Calculated properties

Calculations on MgO₄Te in P2₁/c, #14 with r2SCAN yield an electron mass (at 2° from the normal to the ab plane) of 0.40 m_e, an electron mass (at 2° from a) of 0.44 m_e and an electron mass (along b) of 0.57 m_e.
With r2SCAN, we obtain for BaGa₂Pt₂ in Fddd, #70 a mean interband ε2 from 800 to 2500 nm of 33.
Calculations on La2CeN3 in C2/c with r2SCAN yield a states at the Fermi level per eV per atom of its element (La 5d) of 0.32, a states at the Fermi level per eV per atom of its element (La 4f) of 0.035, a states at the Fermi level per eV per atom of its element (Ce 5d) of 0.18, a states at the Fermi level per eV per atom of its element (Ce 4f) of 2.41 and a states at the Fermi level per eV per atom of its element (N 2p) of 0.036.
With r2SCAN, we obtain for GaIr₆Sc₅ in Immm, #71 an electrons per atom (filled shells, Sc 3d) of 1.9, a band centre from the Fermi level (filled shells, Sc 3d) of -3.18 eV, an electrons per atom (filled shells, Ir 5d) of 8.1, a band centre from the Fermi level (filled shells, Ir 5d) of -3.22 eV, an electrons per atom (filled shells, Ga 4s) of 1.2 and a band centre from the Fermi level (filled shells, Ga 4s) of -7.79 eV.
With r2SCAN, we obtain for Al₄CuPtY₂ in Amm2, #38 a permittivity at 633 nm (ε1) of -0.11 and a permittivity at 633 nm (ε2) of 24.
With r2SCAN, we obtain for AgInScZr in F4̄3m, #216 a states at the Fermi level per eV per atom of its element (Sc 3d) of 0.66, a states at the Fermi level per eV per atom of its element (Zr 4d) of 0.75, a states at the Fermi level per eV per atom of its element (Ag 4d) of 0.047, a states at the Fermi level per eV per atom of its element (In 5s) of 0.004 and a states at the Fermi level per eV per atom of its element (In 5p) of 0.16.
With r2SCAN+rVV10, we obtain for GePa₂S₆ in Pnnm, #58 an energy above hull of 93 meV/atom, a cohesive energy of 5.38 eV/atom, a density of 5.28 g/cm³ and a formation energy with spin-orbit coupling of -1.368 eV/atom.
Calculations on I₆KLi₂Np in R3, #146 with r2SCAN+rVV10 yield a magnetisation of 0.12 T.
Calculations on C5H11GdO8 in P21/m with r2SCAN+rVV10 yield a density of 2.53 g/cm³.
Calculations on AuIn₆Pd₅ in Cmmm, #65 with r2SCAN yield a unscreened plasma energy of free electrons of 7.06 eV, a least unscreened plasma energy over polarisations of 6.72 eV, a lowest plasmon of 11.36 eV, a plasmonic quality −ε1/ε2 at 633 nm of 0.51, a sunlight absorbed by an opaque piece of 30 % and a daylight through a 10 nm film of 33 %.
With r2SCAN, we obtain for Sc6CrSb2 in P-62m an elastic constant (C11) of 136 GPa, an elastic constant (C12) of 42.1 GPa, an elastic constant (C13) of 41.6 GPa, an elastic constant (C33) of 106 GPa and an elastic constant (C44) of 53.5 GPa.
With r2SCAN, we obtain for CaHfZn in P4/nmm, #129 an electrons per atom (filled shells, Hf 5d) of 3.3, a band centre from the Fermi level (filled shells, Hf 5d) of -1.60 eV, an electrons per atom (filled shells, Zn 3d) of 9.9 and a band centre from the Fermi level (filled shells, Zn 3d) of -7.23 eV.
Calculations on AgCaGeY in F4̄3m, #216 with r2SCAN yield a states at the Fermi level of 0.34 per eV per atom.
Calculations on Ba₄Mn₃O₁₂Pu in C2/m, #12 with r2SCAN+U yield an energy above hull of 0.0 meV/atom and a density of 6.83 g/cm³.
Calculations on AgI₄ in P1, #1 with r2SCAN+rVV10 yield a mean Bader basin volume (Ag) of 23.5 Å³ and a mean Bader basin volume (I) of 42.4 Å³.
With r2SCAN+U, we obtain for CsCoVF6 in P-1 an electron density of states mass of 28 m_e, an effective density of conduction states at 300 K of 3.6e+21 per cm³, a distance to the next conduction band of its spin of 1.19 eV, a distance to the conduction bottom of the other spin of 0.00 eV, a hole mass of 27 m_e and a hole density of states mass of 18 m_e.
With r2SCAN, we obtain for Ag₅O₄Te in C2/m, #12 a permittivity at 633 nm (ε1) of 1.8 and a permittivity at 633 nm (ε2) of 3.5.
With HSE06, we obtain for Cs₃DyLa₂S₆ in C2/m, #12 (remark: 4f levels left out) a theoretical least direct gap of 3.39 eV.
Calculations on CoMgO₆Te in P312, #149 with HSE06 yield a theoretical band gap of 2.59 eV.
With r2SCAN, we obtain for AsC₂SSc₄ in P6̄m2, #187 a colour CIELAB (L*) of 70, a colour CIELAB (a*) of -3, a colour CIELAB (b*) of -2 and a colour CIELAB (C*) of 4.
Calculations on Ta5VC6 in C2/m with r2SCAN yield a states at the Fermi level per eV per atom of its element (Ta 5d) of 0.34, a states at the Fermi level per eV per atom of its element (V 3d) of 0.90 and a states at the Fermi level per eV per atom of its element (C 2p) of 0.13.
Calculations on the Mössbauer signal from 151Eu nuclei in Eu₂H₆Os in Fm3̄m, #225 with r2SCAN yield an isomer shift against EuF3 (Eu) of -11.2 mm/s and a quadrupole coupling (Eu) of 0.00 mm/s.
With r2SCAN+U, we obtain for CaCl₆GaNp in P3̄1c, #163 a quadrupole coupling size (Ga) of 1.06 MHz, a highest NQR line (Ga) of 0.529 MHz, a field gradient Vzz (Cl) of -3.96 ×10²¹ V/m², a field gradient's asymmetry (Cl) of 0.53, a quadrupole coupling size (Cl) of 7.83 MHz and a highest NQR line (Cl) of 4.10 MHz.
Calculations on BiGeO₆Sb in P3̄1c, #163 with r2SCAN shifted to the HSE06 gap+SOC yield a refractive index at 589 nm (across c) of 2.21 and a refractive index at 589 nm (along c) of 2.23.
With r2SCAN+rVV10, we obtain for K₂LiSe₄V in Fddd, #70 a field gradient Vzz (Se) of 3.44 ×10²¹ V/m² and a field gradient's asymmetry (Se) of 0.36.
With r2SCAN, we obtain for N₂PuSr in R3̄m, #166 a net magnetic moment of 1.00 μB per atom.
Calculations on RbKPu2Cl8 in P2/m with r2SCAN+rVV10 yield a theoretical least direct gap of 1.10 eV and a theoretical band gap with spin-orbit coupling of 0.91 eV.
Calculations on HfNbV4 in F-43m with r2SCAN yield a unscreened plasma energy of free electrons of 3.22 eV, a lowest plasmon of 9.88 eV, a sunlight absorbed by an opaque piece of 36 %, a daylight through a 10 nm film of 11 % and a mean interband ε2 from 800 to 2500 nm of 49.
With r2SCAN, we obtain for CaFe₃Si₂ in P6/mmm, #191 a reflectance (450 nm) of 50 %, a reflectance (550 nm) of 47 %, a reflectance (633 nm) of 54 % and a reflectance (650 nm) of 54 %.
Calculations on Cu₅Sn₂Te₇ in C2, #5 with r2SCAN+rVV10 yield a resistivity times mean free path along worst axis of 53.9 ×10⁻¹⁶ Ω m².
Calculations on K₂N₂O₅Rb₂ in Immm, #71 with r2SCAN yield a mean electron effective mass of 4.30 electron masses.
With r2SCAN+rVV10, we obtain for As₆Bi₂Sn₃ in R3m, #160 a nearest neighbours (As–As) of 2.65 Å, a nearest neighbours (Sn–As) of 2.74 Å and a nearest neighbours (Bi–As) of 2.83 Å.